{"compound": "clean Mo(110)", "system": "reaction MoO2Cl2 → MoO2Cl* + Cl* at a full inhibitor layer of trichloro(propyl)silane (bound by Si(nPr)Cl3 → SiC3H7* + 3 Cl*; 2.0 per nm²), less one molecule per cell,, 1.54 nm² surface unit cell", "method": "r²SCAN+rVV10", "remark": "an unconfirmed saddle; the inhibitors move aside, over an unknown barrier; the reference layer relaxed to a lower form", "shorter of the two Mo-Cl distances involved in the reaction at the transition state [Å]": 2.46, "longer reacting Mo-Cl distance at the transition state [Å]": 2.58, "interatomic distance of the reacting Mo–Mo pair in the TS geometry [Å]": 2.67}